At the harmonic transition-state theory on rev-vdW-DF2 level, MoCl4* → MoCl3* + Cl* on Mo(321) already carrying 5.4 × 10¹⁴ Si adatoms/cm² (1.11 nm² surface supercell) (remark: this method missed its lab check on clean surfaces' barriers; may be too fast, as any rise to the separated fragments isn't counted) shows a log10 of the reactive uptake coefficient per gas-surface collision at T = 300 °C of 0.0.

According to r²SCAN+rVV10, a top Zr atom (originally bonded to 6 F; already out on the surface, 6.4 Å from its lattice site) carrying 2 Br (the surface has 2 F fewer) on fluorinated monoclinic ZrO2(-111), with 18.0 F per nm² (in a rebuilt form of the surface, 1.33 nm² cell) (remark: the surface has many rebuilt forms, and lower ones may exist; the surface is metastable, as it has a lower form) has a Bader charge of the Zr atom of 2.58 e, a net Bader charge of all ligands of -1.13 e, an outward relaxation of the Zr atom of 0.00 Å, a shortest bond distance from the Zr atom to the surface of 2.21 Å and a remaining back-bond count of the Zr atom to the surface of 3.

According to r²SCAN+rVV10, Si(OEt)4 adsorbed on a free monolayer of WSe2 (associative (non-dissociative) adsorption at 0.66 nm⁻²) (remark: not checked against measurements) has a ΔE_ads (negative means binding) of -0.71 eV.

According to PBEsol ΔSCF on HSE06 geometries, a Zn atom (bonded to 4 O at 1.88 to 2.13 Å; 3.4 Å from the defect's centre; 4.0 Å into the amorphous InGaZn4O7 from the interface) at N on O's site with added H (charge +5; spin moment 1 μB; 6.7 Å into the amorphous InGaZn4O7 from the interface) in a stack of a-Al2O3/a-InGaZn4O7 stack (remark: atoms' shifts narrowly missed their lab check; one small model of the interface; the mean of any spin-split line; includes a wider rearrangement of the stack; an unsure alignment; atoms move off their sites) has a Zn 2p binding energy shift relative to the average inside the defect-free amorphous InGaZn4O7 of 1.22 eV.

At the r²SCAN+rVV10 level, a shorted FeCAP made of (001)-oriented Pca21 ZrO2 and (111)-oriented, nitrogen-terminated ZrN electrodes (8 cation planes thick, rock-salt ZrN strained to fit the film, single domain, polarization counted from cubic fluorite) (remark: this method missed its lab check; the electrode is strained by up to 6.2%; an electrode reconstructed; an interface reacted; includes any change in the interface's bonding) shows a switching-induced shift of the electron injection barrier (P away from minus toward the electrode) of 0.68 eV and an effective screening length λ of 0.068 Å.

According to HSE, wz-ZnS with a cation-site Cd concentration of 8.33% (0 GPa, Zn44Cd4S48 quasirandom supercell, single configuration, one polar domain) (remark: not checked against measurements) has an elastic stiffness constant C11 of 118 GPa, an elastic stiffness constant C12 of 55 GPa, an elastic stiffness constant C13 of 43 GPa, an elastic stiffness constant C33 of 137 GPa and an elastic stiffness constant C44 of 28 GPa.

At the ωB97M-V/SMD//B3LYP-D4 level, the aqueous oxidation of the Si-H bond of SiH2(NH2)-H (a cluster model of hydrogen-rich nitride or polysilazane) by H2O2 (3 further explicit waters, etchant at 1 mol/L, multistep oxidation) (remark: this method missed its lab check; no saddle was found, so a constrained structure stands in for it) shows a Gibbs energy of activation Δ‡G for TS1 measured from the isolated reactants (formation of the Si-O bond, 25 °C) of 70.5 kJ mol⁻¹.

According to DD-RSH-CAM, beryllium substituting for silicon (BeSi) in Si2CN4 [Aea2, no. 41] has a minimum Be–N interatomic distance in charge state 0 of 1.66 Å, a Be off-site displacement, q = 0 of 0.16 Å, a minimum Be–N interatomic distance in charge state -1 of 1.69 Å, a Be off-site displacement, q = -1 of 0.18 Å, a minimum Be–N interatomic distance in charge state -2 of 1.71 Å and a Be off-site displacement, q = -2 of 0.02 Å.

According to ωB97M-V/SMD//B3LYP-D4, neutral Si–N hydrolysis of SiF3-N(SiH3)2 (Si3N4 cluster model) in water (no extra explicit H2O, [etchant] = 1 M, associative mechanism) (remark: this method missed its lab check) has a Gibbs free energy of the reactant complex relative to the separated reactants at 25 °C of 17.7 kJ mol⁻¹, a Gibbs energy of activation Δ‡G for TS1 measured from the isolated reactants (formation of the Si-O bond, 25 °C) of 23.7 kJ mol⁻¹, a ΔG for forming the first intermediate, an adduct, from the separate reactants at 25 °C of 22.9 kJ mol⁻¹, a relative free energy of the second transition structure (H transfer) at 25 °C, with the sum of the isolated reactants set to zero of 113.9 kJ mol⁻¹, a Gibbs free energy change from the separated reactants to the second intermediate, an adduct, at 25 °C of 1.5 kJ mol⁻¹ and a relative Gibbs energy of TS3 (Si-N scission, 25 °C, separated reactants = 0) of 6.8 kJ mol⁻¹.

According to r²SCAN+rVV10//rev-vdW-DF2, the decomposition of HCOOH* to HCOO* + H* over Ru(0001) in the presence of coadsorbed cyclopentadienyl (Cp) at 1.3 nm⁻² (1.59 nm² surface supercell) (remark: the same calculation in rev-vdW-DF2 missed its lab check on clean surfaces' barriers) has an activation barrier relative to the adsorbed reactant of 0.20 eV and an Ea of the reverse step, with the products adsorbed apart as the reference of 1.59 eV.

According to ωB97X-D3(BJ), the reactant complex of the gas-phase protolysis RuCl4 + HCOOH → Ru(HCOO)Cl3 + HCl (singlet) has a sum of Hirshfeld atomic charges Σq over the fragment from reactant 1 of -0.13 e.

According to r²SCAN+rVV10, the band of the antisymmetric deformation of CH3 bonded to Si (6 modes per cell) at the reacting site before the step O-SiMe3* + AlMe3 → O-AlMe2* + SiMe4 (earlier: SiMe3(NMe2) binds at O-H and loses NMe2 as HNMe2) on hydroxyl-terminated α-Al2O3(0001) (15.3 μ-OH/nm²) (1.4 nm² supercell) (remark: not checked against measurements) has a per-cell infrared absorption intensity for light polarized normal to the surface of 9.6 km/mol.

According to r²SCAN ΔSCF, the indium–indium complex (InGa–InGa) in β-Ga2O3 (charge 0, on the Ga site with 6 O at 1.94 to 2.07 Å, atom: In with 6 O at 2.07 to 2.21 Å, part of the defect) (remark: such values missed their lab check, which had only other elements) has an In 3d XPS chemical shift vs. In on the Ga site (q = 0) of 0.02 eV, an In 3d BE shift due to initial-state effects, relative to the In-on-Ga defect at q = 0 of 0.02 eV and a final-state screening term in ΔEB(In 3d) relative to In_Ga(q = 0) of 0.00 eV.

According to r²SCAN, a Zn atom (with a share of the trapped electrons; neighbours O at 1.92 and 2.05 Å; nearest metal Zn at 2.41 Å; 1.84 Å from the defect) at an O vacancy holding one H (charge -1; as H on metal; the missing O was bonded to 4 Zn; nearest metals Zn at 1.6 Å, Zn at 1.8 Å, Zn at 1.8 Å, Zn at 2.5 Å and Zn at 3.4 Å) in non-crystalline Ga-Zn oxide of metal composition Ga:Zn = 1:5 (remark: such values missed their lab check; a learned potential made the glass; metals trap two of the electrons, and in HSE06 such forms are almost never as stable as charge +1) has a C_Q(⁶⁷Zn) of 39.6 MHz and an electric field gradient asymmetry parameter of 0.61.

At the r²SCAN level, an O atom (bonded to 1 In and 3 Zn; 3.20 Å from the defect) at an O vacancy with one H 3.9 Å away (charge -1; as H on metal; the missing O was bonded to 1 Ga and 3 Zn; the metals nearest to the vacant site are Ga at 1.6 Å, Zn at 1.6 Å, Ga at 2.0 Å, Ga at 3.2 Å and Ga at 3.3 Å) in amorphous 1:3:2 indium-gallium-zinc oxide (remark: not checked against measurements; a learned potential made the glass; it may ionize in a larger cell; metals trap two of the electrons, and in HSE06 such forms are almost never as stable as charge +1; without the cell's charged background, about 0.2 eV higher per unit of positive charge; with the core hole its sign may differ) shows an O 1s BE shift (initial state only) vs. mean O BE of the defect-free film of -0.52 eV and an initial-state O 1s core-level binding energy shift relative to the same atom in the defect-free structure of 0.20 eV.

At the RPBE//r²SCAN+rVV10 level, the reaction SiH3Cl(g) → SiH3* + Cl* (dissociative adsorption; SiH3 goes to the Ge atom and Cl to the Sn atom) at neighbouring atoms of two dimers in one row (bare Ge and bare Sn) on Ge(001)-(2×1) with all other surface sites capped by H (surface cell area 2.56 nm²) (remark: not checked against measurements) shows an energy of adsorption before reaction, with negative values for bound states of 0.14 eV and an energy of the product relative to the separated reactants of -0.87 eV.

According to GGA-PBEsol, Mn diffusion along the Cu(111)/Ti(0001) coincidence interface (4:3 coincidence cell, rotation angle 30°, Ti strained by -0.6% and -0.6%) (remark: the same calculation in r2SCAN missed its lab check; an idealized interface) has a migration barrier of the Mn_Cu–V_Cu complex in the [-101] direction of 1.03 eV and a migration barrier of the Mn_Cu–V_Cu complex in the [1-21] direction of 1.03 eV.

At the r²SCAN-D4/SMD//B3LYP-D4 level, the aqueous reaction in which HF breaks the Ge-Ge bond of the Ge model cluster Ge(OH)2F-GeH3 (with 3 extra explicit water molecules and 1 M etchant, via an associative route other than the lowest route identified) (remark: this method missed its lab check; the vibrations don't confirm a saddle; ωB97M-V's barriers for Ge and SiGe are far above those from measured etch rates) shows a Gibbs free energy of activation ΔG‡ at 25 °C for the greatest climb from the reactants or any previously reached minimum of 162.8 kJ mol⁻¹.

At the B3LYP-D4/C-PCM level, the third intermediate in the aqueous cleavage of the Si-N bond of Si(NH2)(OH)2-N(SiH3)2 (a cluster model of silicon nitride) by F⁻ with NH4⁺ (3 further explicit waters, etchant at 1 mol/L, its parts already together, associative path; at this point: adduct) shows a Si–N(leaving group) distance of 2.015 Å, a new Si–F bond length of 1.734 Å and an angle between the newly formed bond and the leaving-group bond of 88 deg.

According to r²SCAN on HSE06 geometries, gold substituting for germanium (AuGe) in rutile GeO2 [P4_2/mnm, no. 136] (paramagnetic S = 1/2 center, net charge 0, roughly C2h geometry) has a net spin magnetization summed over all Au sites of 0.43 electrons, a net spin magnetization summed over all Ge sites of 0.01 electrons and a net spin magnetization summed over all O sites of 0.56 electrons.

According to r²SCAN+rVV10 on rev-vdW-DF2 geometries, an ordered monolayer of the carboxylic acid C9H18O2 (R-COOH → RCOO* + ½ H2, R = octyl) on bare Nb(110) (remark: this kind of calculation missed its lab check; at one density or more, a carboxylate has bent over, and binds through its carbon too) has a SAM packing density with the lowest energy per adsorbate (3.72 vs 4.34 vs 5.21) of 3.72 molecules/nm².

According to LC-ωPBE-D3(BJ)/SMD//B3LYP-D4, the Si–O bond-breaking step in the wet etching of SiO2 (modeled by the SiF3-OSi(OH)3 cluster) by CH3COOH(aq) (with 3 extra explicit water molecules and 1 M etchant, via an associative route other than the lowest route identified) (remark: this method missed its lab check) has a Gibbs free energy of activation ΔG‡ at 25 °C for the greatest climb from the reactants or any previously reached minimum of 58.4 kJ mol⁻¹.

At the ωB97M-V/SMD//B3LYP-D4 with no outer waters level, [Hf(C2H5O2)(OH)(H2O)6]2+ in water (dodecahedral, singlet, ligand bound by 1 alcohol O, protonated at alcohol O; ligand, in any protonation state: ethylene glycol) shows a Wiberg bond index (WBI) of the Hf–O(alcohol) bond to the ligand of 0.90, a Hf-OH bond order (Wiberg) of 0.82, a lowest Hf–OH2 Wiberg bond index of 0.26 and a max. WBI(Hf–OH2) of 0.34.

According to r²SCAN with a full core hole, an O atom (of a hydroxyl; neighbours Ga at 1.94 Å (which has 4 O), In at 2.29 Å (5 O), In at 2.35 Å (6 O); H at 0.978 Å; 0.98 Å from the defect) at interstitial H (charge +1; as a hydroxyl; nearest metals Ga at 2.4 Å, In at 2.6 Å, In at 2.7 Å, In at 3.4 Å and In at 3.6 Å) in amorphous In-Ga oxide (In:Ga = 3:1) (1 eV broadening, energy scale calibrated to ZnO's measured peak) (remark: not checked against measurements; a learned potential made the glass) has an absolute height of the 1st of 3 peaks in the oxygen K-edge absorption spectrum of 1.89 Mb, an O K-edge XAS intensity at the top of peak 2 of 3 (as a cross section) of 0.86 Mb and a maximum cross-section of the 3rd of 3 peaks in the O K-edge absorption spectrum of 0.44 Mb.